First-principles data

Formula  Space group  System  Functional  Formation enthalpy [eV/atom]
Ti2TaNbC3  Cm  1 + 1 superlattice  PET-OMAD-S (machine-learned potential)  -0.82
Cd2OTe  I-42d  -  DFT (r2SCAN)  -0.79